Calculated properties

ZnInON (Pmc21)
functional: r²SCAN
vibrational free energy at 50 K: 59 meV per atom
vibrational free energy at 100 K: 56 meV per atom
vibrational free energy at 200 K: 45 meV per atom
vibrational free energy at 298 K: 25 meV per atom
vibrational free energy at 600 K: -73 meV per atom
vibrational free energy at 1000 K: -259 meV per atom

ordered In0.25Ga0.75Se (P63mc)
functional: r2SCAN+rVV10
vibrational free energy at 50 K: 28 meV per atom
vibrational free energy at 100 K: 22 meV per atom
vibrational free energy at 200 K: 0.0 meV per atom
vibrational free energy at 298 K: -33 meV per atom
vibrational free energy at 600 K: -179 meV per atom
vibrational free energy at 1000 K: -431 meV per atom

BaAl2S4 (Cccm)
functional: r2SCAN+rVV10
vibrational free energy at 50 K: 46 meV per atom
vibrational free energy at 100 K: 43 meV per atom
vibrational free energy at 200 K: 28 meV per atom
vibrational free energy at 298 K: 3 meV per atom
vibrational free energy at 600 K: -111 meV per atom
vibrational free energy at 1000 K: -320 meV per atom

CrSiF6 (P-1)
functional: r2SCAN+U
vibrational free energy at 50 K: 68 meV per atom
vibrational free energy at 100 K: 66 meV per atom
vibrational free energy at 200 K: 57 meV per atom
vibrational free energy at 298 K: 40 meV per atom
vibrational free energy at 600 K: -47 meV per atom
vibrational free energy at 1000 K: -218 meV per atom

K2B12H12 (Fm-3)
functional: r²SCAN
vibrational free energy at 50 K: 182 meV per atom
vibrational free energy at 100 K: 180 meV per atom
vibrational free energy at 200 K: 175 meV per atom
vibrational free energy at 298 K: 168 meV per atom
vibrational free energy at 600 K: 124 meV per atom
vibrational free energy at 1000 K: 27 meV per atom

AgIn(SO4)2 (C2/m)
functional: r²SCAN
vibrational free energy at 50 K: 87 meV per atom
vibrational free energy at 100 K: 84 meV per atom
vibrational free energy at 200 K: 72 meV per atom
vibrational free energy at 298 K: 53 meV per atom
vibrational free energy at 600 K: -36 meV per atom
vibrational free energy at 1000 K: -206 meV per atom

Dy2TiO5 (Pnma)
functional: r²SCAN
vibrational free energy at 50 K: 65 meV per atom
vibrational free energy at 100 K: 64 meV per atom
vibrational free energy at 200 K: 54 meV per atom
vibrational free energy at 298 K: 37 meV per atom
vibrational free energy at 600 K: -50 meV per atom
vibrational free energy at 1000 K: -222 meV per atom

Na2CoSe2 (Ibam)
functional: r²SCAN
vibrational free energy at 50 K: 25 meV per atom
vibrational free energy at 100 K: 20 meV per atom
vibrational free energy at 200 K: -4 meV per atom
vibrational free energy at 298 K: -38 meV per atom
vibrational free energy at 600 K: -188 meV per atom
vibrational free energy at 1000 K: -447 meV per atom

Cu2MgMnS4 (I-42m)
functional: r²SCAN
vibrational free energy at 50 K: 38 meV per atom
vibrational free energy at 100 K: 35 meV per atom
vibrational free energy at 200 K: 18 meV per atom
vibrational free energy at 298 K: -8 meV per atom
vibrational free energy at 600 K: -131 meV per atom
vibrational free energy at 1000 K: -352 meV per atom

CaAg2V4O12 (P4/nbm)
functional: r²SCAN
vibrational free energy at 50 K: 68 meV per atom
vibrational free energy at 100 K: 66 meV per atom
vibrational free energy at 200 K: 54 meV per atom
vibrational free energy at 298 K: 35 meV per atom
vibrational free energy at 600 K: -60 meV per atom
vibrational free energy at 1000 K: -240 meV per atom

MnAs2O6 (P-31m)
functional: r2SCAN+U
vibrational free energy at 50 K: 81 meV per atom
vibrational free energy at 100 K: 80 meV per atom
vibrational free energy at 200 K: 74 meV per atom
vibrational free energy at 298 K: 61 meV per atom
vibrational free energy at 600 K: -10 meV per atom
vibrational free energy at 1000 K: -157 meV per atom

C49 hafnium digermanide
functional: r²SCAN
vibrational free energy at 50 K: 28 meV per atom
vibrational free energy at 100 K: 25 meV per atom
vibrational free energy at 200 K: 5 meV per atom
vibrational free energy at 298 K: -26 meV per atom
vibrational free energy at 600 K: -163 meV per atom
vibrational free energy at 1000 K: -405 meV per atom

AgTiTeO6 (C2/c)
functional: r²SCAN
vibrational free energy at 50 K: 70 meV per atom
vibrational free energy at 100 K: 68 meV per atom
vibrational free energy at 200 K: 59 meV per atom
vibrational free energy at 298 K: 43 meV per atom
vibrational free energy at 600 K: -41 meV per atom
vibrational free energy at 1000 K: -207 meV per atom

Y-124 (Y124)
functional: r²SCAN
vibrational free energy at 50 K: 52 meV per atom
vibrational free energy at 100 K: 50 meV per atom
vibrational free energy at 200 K: 38 meV per atom
vibrational free energy at 298 K: 17 meV per atom
vibrational free energy at 600 K: -86 meV per atom
vibrational free energy at 1000 K: -279 meV per atom

AlTaO4 (I41md)
functional: r²SCAN
vibrational free energy at 50 K: 78 meV per atom
vibrational free energy at 100 K: 77 meV per atom
vibrational free energy at 200 K: 71 meV per atom
vibrational free energy at 298 K: 58 meV per atom
vibrational free energy at 600 K: -15 meV per atom
vibrational free energy at 1000 K: -166 meV per atom

Te4O9 (R-3)
functional: r2SCAN+rVV10
vibrational free energy at 50 K: 67 meV per atom
vibrational free energy at 100 K: 65 meV per atom
vibrational free energy at 200 K: 55 meV per atom
vibrational free energy at 298 K: 37 meV per atom
vibrational free energy at 600 K: -52 meV per atom
vibrational free energy at 1000 K: -225 meV per atom